| Crystal | Functional | Remark | Helper-assisted transition-state energy on nitride [eV] | Proportion of the nitride etch rate attributable to the co-reactant | Additive-assisted transition-state energy on oxide [eV] | log10 of the selectivity toward nitride |
|---|---|---|---|---|---|---|
| HF with TFA additive at 270 °C, 3000 Pa | PBE-D3 | the pressure is the additive's, beside 1,000 Pa of HF | -0.64 | 0.65 | 0.03 | 3.18 |